DFT results

With HSE06 with spin-orbit coupling, we obtain for bismuth antimonide (BiSb) (P63mc) a SOC-induced band gap narrowing (HSE06) of 0.36 eV.
Calculations on Ge2SbAsSe2 (P3m1) with HSE06 with spin-orbit coupling yield a SOC-induced band gap narrowing (HSE06) of 0.00 eV.
With HSE06 with spin-orbit coupling, we obtain for La4Be5B11O27F (P1) a SOC-induced band gap narrowing (HSE06) of 0.00 eV.